Calculated properties

Compound  Space group  Case  Functional  Remark  Maximum zone-center phonon frequency (no LO-TO splitting) [1/cm]
Sr2PbSnO6  P2_1/c  at 12 GPa  r2SCAN  without LO-TO splitting  756
Sc4PdNi2Cu  R-3m  -0.5% biaxial strain in the (10-10) plane  MACE-MPA-0 (machine-learned potential)  without LO-TO splitting  209
Ba5Sb4O15  P-3m1  -  r2SCAN  without LO-TO splitting  756
Be3CdS2Se2  R3m  on the lattice of Be3ZnS2Se2  PBEsol  without LO-TO splitting  659
ZrSn2S2Se4  C2/m  -  rVV10  without LO-TO splitting  280
TlNaCdSnS4  I-4  -  revPBE0+SOC  without LO-TO splitting  350
GdNiAs  P63/mmc  -  r2SCAN  without LO-TO splitting  267
Mn2CoSn  F-43m  -2% biaxial strain in the (111) plane  r2SCAN  without LO-TO splitting  262
TiGeO4  I-4m2  -3.6% biaxial strain in the (110) plane  rigid-ion Morse (force field)  without LO-TO splitting  880
Al4SbAsBi2  I-4  on the lattice of Ga4SbAsBi2  PBEsol  without LO-TO splitting  340
CaMn2P2  P-3m1  -1.5% uniaxial strain along [0001]  HSE06  doubtful; without LO-TO splitting  279
K2InCl5  C2  -  r²SCAN+D4  without LO-TO splitting  298
PtZnIn  F-43m  -  r2SCAN  without LO-TO splitting  160
B19 MoPt  -  +1.2% shear strain between [010] and [001]  PET-OMAD-S (machine-learned potential)  without LO-TO splitting  220
NbRu2Al  Fm-3m  +0.5% uniaxial strain along [111]  HSE06  without LO-TO splitting  313
MgHg7SSe7  P3m1  -  PBEsol  without LO-TO splitting  284